DFT results

Crystal  Functional  Remark  Result
single Co adatom at a type-A step edge (square microfacet) of Au(111)  transition-state theory on PBEsol with r2SCAN+rVV10's prefactor  the same calculation in r2SCAN+rVV10 missed its lab check on barriers; the prefactor is assumed, and may be tenfold off; only a scale, as the barrier is under 3 kT  rate per path of descending the step by exchange (100 °C) 1.1e+11 s⁻¹; rate per path of descending the step by exchange (250 °C) 2.4e+11 s⁻¹; rate per path of descending the step by exchange (400 °C) 3.8e+11 s⁻¹
single Ni adatom at a type-A step edge (square microfacet) of Ru(0001)  transition-state theory on PBEsol  the same calculation in r2SCAN+rVV10 missed its lab check on barriers; the prefactor is assumed, and may be tenfold off  rate per path of descending the step by exchange (25 °C) 0.0040 s⁻¹; rate per path of descending the step by exchange (100 °C) 4.0 s⁻¹; rate per path of descending the step by exchange (400 °C) 840000 s⁻¹
single niobium adatom at a close-packed step of Mo(110)  transition-state theory on RPBE with r2SCAN+rVV10's prefactor  the same calculation in r2SCAN+rVV10 missed its lab check on barriers; the prefactor is assumed, and may be tenfold off  rate per path of descending the step by exchange (25 °C) 4.4 s⁻¹; rate per path of descending the step by exchange (100 °C) 940 s⁻¹; rate per path of descending the step by exchange (250 °C) 430000 s⁻¹; rate per path of descending the step by exchange (400 °C) 1.3e+07 s⁻¹
single rhodium adatom at a close-packed step of Ni(100)  transition-state theory on r2SCAN+rVV10 with RPBE's prefactor  this method missed its lab check on barriers; the prefactor is assumed, and may be tenfold off  rate per path of descending the step by exchange (25 °C) 0.036 s⁻¹; rate per path of descending the step by exchange (100 °C) 23 s⁻¹; rate per path of descending the step by exchange (250 °C) 35000 s⁻¹; rate per path of descending the step by exchange (400 °C) 2e+06 s⁻¹